BaAl2H8 (space group R-3m) by r2SCAN shifted to the HSE06 gap -> direct absorption onset at α = 1 μm⁻¹ 5.30 eV, calculated energy difference ΔE (absorption onset minus band gap) 0.46 eV, direct absorption onset at α = 10 μm⁻¹ 5.46 eV, linear absorption coefficient (direct transitions, 589 nm) 0.00 per μm, ideal solar cell efficiency η (thickness L = 0.5 μm, direct absorption) 0.0 %